Compound & Space group & Case & Theory & Remark & Surface energy [J/m²] \\
\hline
LiZrRhPb & F-43m & (1 1 0) face, 6.9 Å thick film & DFT-r2SCAN & - & 1.4 \\
Ti$_{2}$Ag$_{3}$ & P4/nmm & (1 1 0) face, 9.4 Å thick film & SevenNet-0 (machine-learned potential) & - & 1.0 \\
BaNi$_{2}$Ga$_{2}$ & I4/mmm & (1 0 0) face, 4.2 Å thick film & DFT-PBEsol & - & 0.9 \\
BaIrGa$_{2}$ & P6$_{3}$/mmc & (10-10) face, 7.4 Å thick film & SG4 & doubtful: it includes the strain energy of another functional's geometry & 1.1 \\